formula & system & functional & remark & calculated E_gap [eV] \\
\hline
trirutile Ta₂VO₆ & +1% biaxial strain in the (001) plane & r2SCANh & not the ground state & 1.1 \\